At the r2SCAN level, the (001) surface of CaCu$_{4}$O$_{8}$Sr$_{3}$ (Pmmm) (CuO termination above SrO, CuO and CaO, from the bulk band edges) shows an E$_{vac}$ − E$_{VBM}$ of 6.01 eV.

According to r2SCAN+rVV10, FTeTl$_{2}$ (C2/m) has an ionisation energy of the monolayer of 4.52 eV, a 1L electron affinity of 2.68 eV, a monolayer thickness between outermost atomic centers of 3.51 angstrom, a bulk interlayer spacing of 5.70 angstrom and a closest interlayer contact distance of 3.26 angstrom.

According to r2SCAN, the (110) surface of BiPdSe (P213) (ending in Se over Pd) has a vacuum work function of 5.04 eV.

According to r2SCAN+U, the (001) surface of LiCeP4O12 (C2/c) (ending in O (out of PO2) over O, PO (out of PO2) and PO) has a displacement of surface oxygen atoms away from the middle of the slab of 0.18 angstrom.

According to PBE0, the hydrogen-nitrogen pair (H$_\text{i}$–N$_\text{O}$) in α-Al$_{2}$O$_{3}$ (R$\bar{3}$c) has an E(+2/+1) - E$_{VBM}$ of 1.20 eV, an E(+1/0) - E$_{VBM}$ of 1.36 eV and an E(0/-2) - E$_{VBM}$ of 7.26 eV.

According to r2SCAN+rVV10, MgAu2F12 (P-4m2) has a formation energy from the elements of -1.47 eV atom⁻¹.

At the r2SCAN level, a calcium divacancy (V$_\text{Ca}$–V$_\text{Ca}$) in CaF$_{2}$ (Fm$\bar{3}$m) (remark: the host may rearrange around v_Ca–v_Ca(-1); the host may rearrange around v_Ca(0)) shows a pairing energy for (V$_\text{Ca}$–V$_\text{Ca}$)$^{-1}$ from V$_\text{Ca}^{-1}$ + V$_\text{Ca}^{0}$ (positive = bound) of 1.16 eV.

At the r2SCAN with HSE06 band edges level, selenium replacing sulfur in Li$_{4}$P$_{2}$S$_{6}$ (P$\bar{3}$m1) (site 6i at 0.23 0.77 0.24) (remark: further charges may be stable) shows a no-phonon line energy for electron trapping by the defect in charge state +1 of 3.42 eV, a Franck–Condon shift for electron capture at charge +1 of 0.53 eV, an average phonon energy ⟨ħω⟩ for electron trapping at a defect of charge +1 of 47 meV, a lower bound to the Huang-Rhys S factor for electron capture at a centre in charge state +1 of 11.3, a classical barrier for electron capture by multiphonon emission at a center of charge +1 of 3.92 eV and a vertical emission energy for radiative electron capture by the +1 state of 2.89 eV.

At the r2SCAN+rVV10 with HSE06 band edges level, chlorine replacing selenium in δ-GaSe (P6$_{3}$mc) (site 2a at 0 0 0.36) shows an E(+1/0) - E$_{VBM}$ of 1.14 eV, an E$_{CBM}$ - E(+1/0) of 0.73 eV, an E(0/-1) - E$_{VBM}$ of 1.24 eV and an E$_{CBM}$ - E(0/-1) of 0.63 eV.

According to r2SCAN, a neutral fluorine vacancy in F$_{6}$PtZn (R$\bar{3}$) (F-rich) has an E$_{form}$ of 3.53 eV.

At the r2SCAN level, the (110) surface of fluorite-type Al$_{2}$Cu (Al2Cu termination above Al2Cu) shows a vacuum work function of 4.61 eV.

At the HSE06 level, the sulfur-arsenic pair (S$_\text{O}$–As$_\text{Si}$) in quartz (O$_{2}$Si) (P3$_{2}$21) shows an E(+1/0) - E$_{VBM}$ of 4.28 eV, an E$_{CBM}$ - E(+1/0) of 3.50 eV, an E(0/-1) - E$_{VBM}$ of 4.30 eV and an E$_{CBM}$ - E(0/-1) of 3.48 eV.

At the r2SCAN with HSE06 band edges level, phosphorus replacing nitrogen in anti-bixbyite Mg$_{3}$N$_{2}$ (site 8a at 0 0 0, in the growth that favours it most) shows a midgap formation energy of 1.77 eV.

According to r2SCAN+rVV10, RhSr$_{3}$ (Cmcm) has an atomic volume of 36.6 A^3/atom.

According to r2SCAN with HSE06 band edges, Mg on Li's site in Li5TlO4 (P42/nmc) (site 8f at 0.12 0.88 0.25) (remark: further charges may be stable) has a number of unpaired spins in charge state +1 of 0.00 and a number of unpaired spins in charge state 0 of 1.

According to r2SCAN with HSE06 band edges, cobalt in an interstitial position in 4H-CSi (in the growth that favours it most) has an energy of formation for net charge +3 with the electron chemical potential at the VBM of 3.12 eV, an energy of formation for net charge +2 with the electron chemical potential at the VBM of 3.13 eV, an energy of formation for net charge +1 with the electron chemical potential at the VBM of 3.74 eV, an energy of formation for net charge 0 with the electron chemical potential at the VBM of 5.15 eV and an energy of formation for net charge -1 with the electron chemical potential at the VBM of 7.00 eV.